{"formula": "NiCo₂Fe₅", "sg": "I4/mmm", "xc": "r²SCAN", "enthalpy of formation [eV atom⁻¹]": -0.13}
{"formula": "Hg₃As₂S₆", "sg": "P3̄", "xc": "r2SCAN+rVV10", "enthalpy of formation [eV atom⁻¹]": -0.13}
{"formula": "PbGa2Al3TaO11", "sg": "P63mc", "xc": "r²SCAN", "enthalpy of formation [eV atom⁻¹]": -2.72}
{"formula": "FeTi4Ge2TaO16", "sg": "C2/m", "xc": "r2SCAN+U", "enthalpy of formation [eV atom⁻¹]": -2.76}
{"formula": "Rb2CuOsO6", "sg": "I4/mmm", "xc": "r2SCAN+U", "enthalpy of formation [eV atom⁻¹]": -1.32}
{"formula": "InAc₅Te₄", "sg": "I4/m", "xc": "r2SCAN+rVV10", "enthalpy of formation [eV atom⁻¹]": -1.56}
{"formula": "Ag2NiTeO6", "sg": "R3", "xc": "r2SCAN+U", "enthalpy of formation [eV atom⁻¹]": -0.79}
{"formula": "Hf3C2N", "sg": "P-3m1", "xc": "r²SCAN", "enthalpy of formation [eV atom⁻¹]": -1.41}
{"formula": "KNa11Al4F24", "sg": "P1", "xc": "r²SCAN", "enthalpy of formation [eV atom⁻¹]": -3.40}
{"formula": "ZnMg₃₁O₃₂", "sg": "P4/mmm", "xc": "r²SCAN", "enthalpy of formation [eV atom⁻¹]": -2.93}
{"formula": "Sn₃In₃Li₂", "sg": "R3̄m", "xc": "r²SCAN", "enthalpy of formation [eV atom⁻¹]": -0.19}
{"formula": "MoMgSr₂O₆", "sg": "I4/m", "xc": "r2SCAN+U", "enthalpy of formation [eV atom⁻¹]": -2.87}